DFT results

Task: estimate the HSE result for the (101) Zr2TiZn3 surface (space group P4/mmm) (12.2 Å film).
Answer: vacuum work function 3.91 eV

Task: estimate the HSE result for the (100) surface of TiRh2Si (space group I4/mmm) (5.9 Å film) (remark: doubtful).
Answer: vacuum work function 4.19 eV